According to a calculation of masses (PBEsol's bands fitted to HSE06's, with spin-orbit coupling), CuAlGeSe4 (space group I-4) has a complexity factor of the electrons in HSE06 of 1.2, a density-of-states mass of the electrons in HSE06 of 0.61 mₑ, an electron mass in HSE06, in the lightest direction of 0.42 mₑ, an electron mass in HSE06, in the heaviest direction of 0.66 mₑ, a least vertical distance from the electrons' band to the next, near its edge, in HSE06 of 0.96 eV and an assured complexity factor of the electrons in HSE06 of 1.0.